At the r2SCAN+rVV10 level, NaLaSe4 (P4/nbm) shows a net magnetization of 0.00 Bohr magnetons per atom.

At the DFT-r2SCAN level, LiMgTaO4 (Imma) shows a formation energy of -2.88 eV per atom.